{"compound": "MnFe3PtNi3", "space_group": "Imm2", "system": "+1% biaxial strain in the (001) plane, other dimensions held", "method": "DFT-PBEsol", "density of states within about 0.2 eV of the Fermi level [states/eV per atom]": 1.003, "spin polarisation near the Fermi level [%]": -3.98, "largest spin moment on one atom [μB]": 2.791, "energy relative to the unstrained cell [meV/atom]": 2.793, "mean in-plane stress, positive in tension [GPa]": 3.618}
{"compound": "Fe7Co3PdNi3", "space_group": "P4mm", "method": "PET-OMat-S (machine-learned potential)", "elastic constant C44 [GPa]": 104.7, "Poisson's ratio (Hill average)": 0.335, "longitudinal speed of sound in a polycrystal [km/s]": 5.389, "transverse speed of sound in a polycrystal [km/s]": 2.688, "elastic Debye temperature [K]": 395.1}